Mo2Si2O7 (space group P-31m, trigonal) by r²SCAN+U => average volume per atom 13.3 Å^3/atom